First-principles data

When cubic Ba₄Al₁₀Sn₁₃ (I-43m) is calculated with r2SCAN+rVV10, the magnetization M is 0.00 μ_B/atom.
We ran r2SCAN+rVV10 on monoclinic NiBO₃ (C2/c) (remark: the magnetic order is undecided) and found that its magnetization M is 0.20 μ_B/atom.
When tetragonal Ti₂RuO₆ (P4₂/mnm) is calculated with r2SCAN+U, the magnetization M is 0.00 μ_B/atom.
When trigonal U₅ON₃ (P3m1) is calculated with DFT (r2SCAN), the magnetization M is 0.29 μ_B/atom.
When orthorhombic TiCr₂Si₆ (C222) is calculated with DFT-PBE, the magnetization M is 0.00 μ_B/atom.
We ran DFT (r2SCAN) on Os4Be2Si3 (Amm2) and found that its magnetization M is 0.00 μ_B/atom.
We ran DFT (r2SCAN) on tetragonal BaMn₂SiP (P4/mmm) and found that its magnetization M is 0.00 μ_B/atom.
We ran DFT (r2SCAN) on Sc3NiCuSi (P21/m) and found that its magnetization M is 0.00 μ_B/atom.
We ran DFT-PBE on cubic NaBH₄ (F-43m) and found that its magnetization M is 0.00 μ_B/atom.
When tetragonal PdS (P4₂/mmc) is calculated with DFT (r2SCAN), the magnetization M is 0.00 μ_B/atom.
When Cs4OI2 (I4/mmm) is calculated with DFT-PBE, the magnetization M is 0.00 μ_B/atom.
When LiTl2LuF6 (R-3m) is calculated with hybrid DFT (HSE06), the magnetization M is 0.00 μ_B/atom.
We ran r2SCAN+rVV10 on hexagonal RbMgSb (P-6m2) and found that its magnetization M is 0.00 μ_B/atom.
When orthorhombic AcCrS₃ (Pnma) is calculated with DFT (r2SCAN) (remark: the magnetic order is undecided), the magnetization M is 0.00 μ_B/atom.
When triclinic La₄NiMn₃O₁₂ (P-1) is calculated with r2SCAN+rVV10, the magnetization M is 0.65 μ_B/atom.
When monoclinic BaCaCoN₂ (C2/m) is calculated with DFT (r2SCAN), the magnetization M is 0.00 μ_B/atom.
We ran DFT (r2SCAN) on tetragonal K₂PdF₄ (P4/mmm) and found that its magnetization M is 0.00 μ_B/atom.
When cubic Cs₄AuI₃ (Pm-3m) is calculated with DFT-PBE, the magnetization M is 0.00 μ_B/atom.
We ran DFT-PBE on YOS (I4/mmm) and found that its magnetization M is 0.00 μ_B/atom.
When LaPd2As2 (I4/mmm) is calculated with DFT (r2SCAN), the magnetization M is 0.00 μ_B/atom.
When tetragonal Sr₂PtIrO₅ (P4/mmm) is calculated with DFT (r2SCAN) (remark: the magnetic order is undecided), the magnetization M is 0.00 μ_B/atom.
When hexagonal Pt₂HfAl (P6₃/mmc) is calculated with DFT (r2SCAN), the magnetization M is 0.00 μ_B/atom.
We ran DFT-PBE on tetragonal MoNi₄Pd₄ (I4/mmm) and found that its magnetization M is 0.00 μ_B/atom.
When CsPbCl3 (I4/mcm) is calculated with r2SCAN+rVV10, the magnetization M is 0.00 μ_B/atom.